Y$_{6}$Ag$_{2}$Ge (No. 189) by r2SCAN → electronic density of states at the Fermi level N(E$_{F}$) 0.67 per eV per atom
La$_{2}$CuAlSe$_{5}$ (No. 36) by r2SCAN → stiffness matrix element C$_{44}$ 25.3 GPa, stiffness matrix element C$_{55}$ 41.2 GPa, stiffness matrix element C$_{66}$ 41.6 GPa
CaPdNpO6 (P-31c) by r2SCAN → E$_{hull}$ 31 meV atom⁻¹, cohesive energy E$_{c}$ 5.35 eV atom⁻¹, D$_{calc}$ 6.45 g/cc, E$_{form}$ (SOC) -2.323 eV atom⁻¹
PtHBr (No. 40) by r2SCAN+rVV10 → average net Bader charge per Pt atom 0.24 e, average net Bader charge per H atom 0.01 e, average net Bader charge per Br atom -0.25 e
HfNbGe$_{2}$Sb$_{2}$ (No. 99) by r2SCAN → electric field gradient (EFG) V$_{zz}$ at hafnium nuclei -7.97 ×10²¹ V/m², η$_{Q}$(Hf) 0.00, magnitude of the Hf quadrupole coupling constant 650 MHz, highest-frequency Hf NQR line 139 MHz, electric field gradient (EFG) V$_{zz}$ at niobium nuclei -5.94 ×10²¹ V/m², η$_{Q}$(Nb) 0.00
LaPdPtIn (No. 160) by r2SCAN → colour parameter L* 73, a* value 0.00, CIELAB b* 4, C* value in CIELAB color space 4
NaCa$_{3}$RhO$_{6}$ (No. 167) by r2SCAN → magnitude of the O quadrupole coupling constant 5.53 MHz, highest-frequency O NQR line 1.62 MHz
CsCeCr$_{2}$O$_{8}$ (No. 12) by r2SCAN+U → average atomic basin volume of cesium from Bader analysis 37.4 Å3, average atomic basin volume of cerium from Bader analysis 18.8 Å3, average atomic basin volume of chromium from Bader analysis 7.4 Å3, average atomic basin volume of oxygen from Bader analysis 19.0 Å3